We ran EAM (force field) on cubic AuPt7 [#225] and found that its polycrystalline longitudinal elastic wave velocity vl is 3.984 km/s, its polycrystalline transverse sound velocity is 1.572 km/s and its elastic-constant Debye temperature TD is 213.7 K.
We ran PET-OMAD-S (machine-learned potential) on cubic PdScAs [#216] and found that its polycrystalline longitudinal elastic wave velocity vl is 5.017 km/s, its polycrystalline transverse sound velocity is 2.425 km/s and its elastic-constant Debye temperature TD is 306.6 K.
We ran HSE06 hybrid DFT on L21 Rh2MnSb (remark: doubtful: the cell is unstable against strain in DFT) and found that its polycrystalline longitudinal elastic wave velocity vl is 5.299 km/s, its polycrystalline transverse sound velocity is 2.843 km/s and its elastic-constant Debye temperature TD is 378.7 K.
When monoclinic GaAlIn2P2Sb2 [#6] is calculated with PET-OMat-S (machine-learned potential), the polycrystalline longitudinal elastic wave velocity vl is 4.338 km/s, the polycrystalline transverse sound velocity is 2.427 km/s and the elastic-constant Debye temperature TD is 264.9 K.
When TaNb6Zn [Pm-3] is calculated with MACE-MPA-0 (machine-learned potential), the polycrystalline longitudinal elastic wave velocity vl is 4.926 km/s, the polycrystalline transverse sound velocity is 2.484 km/s and the elastic-constant Debye temperature TD is 317.1 K.
When cubic HfSr6O8 [#225] is calculated with SevenNet-0 (machine-learned potential), the polycrystalline longitudinal elastic wave velocity vl is 5.430 km/s, the polycrystalline transverse sound velocity is 3.088 km/s and the elastic-constant Debye temperature TD is 392.4 K.
When monoclinic Zn4Ag2Au4SrBa [#12] is calculated with DFT (PBEsol), the polycrystalline longitudinal elastic wave velocity vl is 3.258 km/s, the polycrystalline transverse sound velocity is 1.618 km/s and the elastic-constant Debye temperature TD is 197.0 K.
We ran MACE-MPA-0 (machine-learned potential) on cubic FeCrW2 [#225] and found that its polycrystalline longitudinal elastic wave velocity vl is 5.346 km/s, its polycrystalline transverse sound velocity is 2.577 km/s and its elastic-constant Debye temperature TD is 361.8 K.
When orthorhombic Ga2In2As2PSb [#35] is calculated with PET-OMat-S (machine-learned potential), the polycrystalline longitudinal elastic wave velocity vl is 4.216 km/s, the polycrystalline transverse sound velocity is 2.396 km/s and the elastic-constant Debye temperature TD is 263.0 K.
When cubic Cu7Rh [#225] is calculated with PET-OMat-S (machine-learned potential), the polycrystalline longitudinal elastic wave velocity vl is 4.918 km/s, the polycrystalline transverse sound velocity is 2.383 km/s and the elastic-constant Debye temperature TD is 346.3 K.
When cubic BiPdOs [#216] is calculated with PET-OMat-S (machine-learned potential), the polycrystalline longitudinal elastic wave velocity vl is 3.581 km/s, the polycrystalline transverse sound velocity is 1.528 km/s and the elastic-constant Debye temperature TD is 187.2 K.
We ran DFT (PBEsol) on orthorhombic Ni8La2SiGe [#71] and found that its polycrystalline longitudinal elastic wave velocity vl is 5.234 km/s, its polycrystalline transverse sound velocity is 2.645 km/s and its elastic-constant Debye temperature TD is 365.8 K.
When cubic AuAgTi6 [#200] is calculated with HISS, the polycrystalline longitudinal elastic wave velocity vl is 5.540 km/s, the polycrystalline transverse sound velocity is 2.855 km/s and the elastic-constant Debye temperature TD is 374.4 K.
We ran MACE-MPA-0 (machine-learned potential) on cubic PtYLiSi [#216] and found that its polycrystalline longitudinal elastic wave velocity vl is 4.498 km/s, its polycrystalline transverse sound velocity is 2.077 km/s and its elastic-constant Debye temperature TD is 271.7 K.
We ran EAM (force field) on cubic Ag3Cu [#221] and found that its polycrystalline longitudinal elastic wave velocity vl is 4.114 km/s, its polycrystalline transverse sound velocity is 1.953 km/s and its elastic-constant Debye temperature TD is 259.5 K.
We ran SevenNet-l3i5 (machine-learned potential) on cubic InAuMg [#216] and found that its polycrystalline longitudinal elastic wave velocity vl is 3.082 km/s, its polycrystalline transverse sound velocity is 1.242 km/s and its elastic-constant Debye temperature TD is 146.7 K.